Cl_Mo defect 1.2 Å beneath the Si-terminated hexagonal MoSi2(10-11) surface, chlorine relaxes away from the ideal site
functional: BEEF-vdW on rescaled rev-vdW-DF2 geometries
remark: the same calculation in rev-vdW-DF2 missed its lab check on pure metals; metastable, as the impurity lies lower away from the site
E_f(Cl_Mo) vs. HCl(g) − 0.5 H2(g) and solid Mo: 1.54 eV

Mg in place of one W atom 3.1 Å below the Si-terminated tetragonal WSi2(112) surface
functional: r2SCAN+rVV10 on rescaled rev-vdW-DF2 geometries
remark: the same calculation in rev-vdW-DF2 missed its lab check on pure metals
E_sub (Mg replacing W, solid Mg and W as references): 2.23 eV
energy of segregation from the corresponding site 5.1 Å deep to this site (negative if favorable): -0.26 eV

substitutional Sn at the Ni site 0.3 Å below the Ni/Si-terminated NiSi(111) surface, b < a < c setting, Sn relaxes off-site
functional: RPBE on rescaled rev-vdW-DF2 geometries
remark: the same calculation in rev-vdW-DF2 missed its lab check on pure metals; metastable, as the impurity lies lower away from the site
substitution energy (Sn taken from solid α-Sn, Ni returned to ferromagnetic solid Ni): 0.76 eV

one Ag-for-Si substitution 3.2 Å deep in Mo3Si(110) with Si termination
functional: BEEF-vdW on rescaled rev-vdW-DF2 geometries
remark: the same calculation in rev-vdW-DF2 missed its lab check on pure metals
E_sub (Ag replacing Si, solid Ag and Si as references): 2.78 eV

W-site Ag in amorphous WSi2, avg. over sites
functional: RPBE on r2SCAN geometries
remark: not checked against measurements; a learned potential made the glass
E_f of the substitutional defect relative to bulk Ag and bulk W: 1.82 eV

substitutional P at the Al site 4.3 Å below the Al/Rh-terminated RhAl(110) surface
functional: BEEF-vdW on rescaled rev-vdW-DF2 geometries
remark: the same calculation in rev-vdW-DF2 missed its lab check on pure metals
substitutional incorporation energy (P source: gaseous PH3 minus 3/2 H2, Al sink: crystalline Al): 2.00 eV

Sb replacing one Si atom at a depth of 3.1 Å in Ni-terminated δ-Ni2Si(100), b < a < c setting
functional: r2SCAN+rVV10 on rescaled rev-vdW-DF2 geometries
remark: the same calculation in rev-vdW-DF2 missed its lab check on pure metals; the clean slab may be magnetic
substitutional incorporation energy (Sb source: gaseous SbH3 minus 3/2 H2, Si sink: crystalline Si): 0.60 eV

Sn_Rh defect 4.3 Å below the Rh(111) surface
functional: r2SCAN+rVV10 on rescaled rev-vdW-DF2 geometries
remark: the same calculation in rev-vdW-DF2 missed its lab check on pure metals; the slab may have a lower magnetic state
formation energy of substitutional Sn on the Rh site (relative to bulk solid α-Sn and Rh): -0.54 eV

Co/Si-terminated CoSi2(110) slab with Cu substituted for one of its top-layer Si atoms
functional: r2SCAN+rVV10 on rescaled rev-vdW-DF2 geometries
remark: the same calculation in rev-vdW-DF2 missed its lab check on pure metals
E_sub (Cu replacing Si, solid Cu and Si as references): 1.07 eV
energy of segregation from the corresponding site 3.8 Å deep to this site (negative if favorable): -0.57 eV

substitutional O on one Al site 4.7 Å below the Al-terminated θ-CuAl2(001) surface, oxygen relaxes away from the ideal site
functional: rev-vdW-DF2
remark: this method missed its lab check on pure metals
energy to replace one aluminum atom with oxygen, using gaseous H2O minus H2 as the source and solid aluminum as the sink: -0.60 eV

substitutional F on the Ti site 4.2 Å below the Si-terminated C49-TiSi2(021) surface, axes a < c < b, F relaxes off the site
functional: r2SCAN+rVV10 on rescaled rev-vdW-DF2 geometries
remark: the same calculation in rev-vdW-DF2 missed its lab check on pure metals; the real surface would probably be partly covered by its own adatoms
E_f(F_Ti) vs. HF(g) − 0.5 H2(g) and solid Ti: 4.86 eV
energy of segregation from the corresponding site 4.5 Å deep to this site (negative if favorable): 0.54 eV

one F atom in Cu(111) (substitutional site, top surface layer), fluorine relaxes away from the ideal site
functional: RPBE on rescaled rev-vdW-DF2 geometries
remark: the same calculation in rev-vdW-DF2 missed its lab check on pure metals
E_f(F_Cu) vs. HF(g) − 0.5 H2(g) and solid Cu: 0.42 eV
energy of segregation from the corresponding site 4.1 Å deep to this site (negative if favorable): -1.63 eV

In in place of one Ru atom in the top plane of the Ru(0001) surface
functional: r2SCAN+rVV10 on rescaled rev-vdW-DF2 geometries
remark: the same calculation in rev-vdW-DF2 missed its lab check on pure metals
substitutional incorporation energy (In source: gaseous InH3 minus 3/2 H2, Ru sink: crystalline Ru): -3.65 eV
energy of segregation from the corresponding site 4.2 Å deep to this site (negative if favorable): -2.54 eV

substitutional Ru at the Ti site 0.2 Å below the Si/Ti-terminated Ti5Si3(0001) surface
functional: r2SCAN+rVV10 on rescaled rev-vdW-DF2 geometries
remark: the same calculation in rev-vdW-DF2 missed its lab check on pure metals; the slab may have a lower magnetic state
E_sub (Ru replacing Ti, solid Ru and Ti as references): -0.03 eV
energy of segregation from the corresponding site 5.1 Å deep to this site (negative if favorable): -0.78 eV

one Cl atom in W(110) (substitutional site, top surface layer), chlorine relaxes away from the ideal site
functional: rev-vdW-DF2
remark: this method missed its lab check on pure metals
E_f(Cl_W) vs. HCl(g) − 0.5 H2(g) and solid W: -0.59 eV
energy of segregation from the corresponding site 4.4 Å deep to this site (negative if favorable): -5.29 eV

Cl in place of one Al atom 4.9 Å below the Al/Sc-terminated Al3Sc(111) surface
functional: r2SCAN+rVV10 on rescaled rev-vdW-DF2 geometries
remark: the same calculation in rev-vdW-DF2 missed its lab check on pure metals
E_f(Cl_Al) vs. HCl(g) − 0.5 H2(g) and solid Al: 1.85 eV

Al-terminated Al3Ti(110) with one Al atom in the surface plane replaced by P
functional: rev-vdW-DF2
remark: this method missed its lab check on pure metals
substitutional incorporation energy (P source: gaseous PH3 minus 3/2 H2, Al sink: crystalline Al): -1.23 eV
energy of segregation from the corresponding site 5.4 Å deep to this site (negative if favorable): -0.55 eV

Ni in place of one Mo atom 2.1 Å below the Mo(110) surface
functional: BEEF-vdW on rescaled rev-vdW-DF2 geometries
remark: the same calculation in rev-vdW-DF2 missed its lab check on pure metals
formation energy of substitutional Ni with respect to elemental solid Mo and ferromagnetic bulk Ni: 0.78 eV
energy of segregation from the corresponding site 4.4 Å deep to this site (negative if favorable): -0.06 eV

substitutional Sn at the Si site 3.0 Å below the Co/Si-terminated CoSi(100) surface
functional: BEEF-vdW on rescaled rev-vdW-DF2 geometries
remark: the same calculation in rev-vdW-DF2 missed its lab check on pure metals; the clean slab may be magnetic
formation energy of substitutional Sn on the Si site (relative to bulk solid α-Sn and Si): 2.45 eV

In in place of one Ir atom 2.2 Å below the stepped Ir(211) surface
functional: RPBE on rescaled rev-vdW-DF2 geometries
remark: the same calculation in rev-vdW-DF2 missed its lab check on pure metals
substitutional incorporation energy (In source: gaseous InH3 minus 3/2 H2, Ir sink: crystalline Ir): -1.22 eV
energy of segregation from the corresponding site 4.6 Å deep to this site (negative if favorable): -0.41 eV

substitutional Ru at the Nb site 4.1 Å below the Si-terminated NbSi2(10-12) surface
functional: BEEF-vdW on rescaled rev-vdW-DF2 geometries
remark: the same calculation in rev-vdW-DF2 missed its lab check on pure metals
E_sub (Ru replacing Nb, solid Ru and Nb as references): 0.66 eV

Cl_Ti defect 4.5 Å below the Ti(0001) surface, chlorine relaxes away from the ideal site
functional: BEEF-vdW on rescaled rev-vdW-DF2 geometries
remark: the same calculation in rev-vdW-DF2 missed its lab check on pure metals; magnetic, but relaxed without spin; a whole plane shifted sideways, so it may depend on the slab's size
E_f(Cl_Ti) vs. HCl(g) − 0.5 H2(g) and solid Ti: 1.22 eV

H in place of one Ni atom 0.2 Å below the Al/Ni-terminated NiAl(110) surface, H sits at the side of the vacancy, whose formation is included
functional: RPBE on rescaled rev-vdW-DF2 geometries
remark: the same calculation in rev-vdW-DF2 missed its lab check on pure metals
substitution energy (H taken from gaseous ½ H2, Ni returned to ferromagnetic solid Ni): 0.85 eV
energy of segregation from the corresponding site 4.2 Å deep to this site (negative if favorable): -0.69 eV

substitutional I at the Ta site 0.8 Å below the Si-terminated TaSi2(10-12) surface, iodine relaxes away from the ideal site
functional: rev-vdW-DF2
remark: this method missed its lab check on pure metals; a host atom moved far off its site
E_f(I_Ta) vs. HI(g) − 0.5 H2(g) and solid Ta: 0.54 eV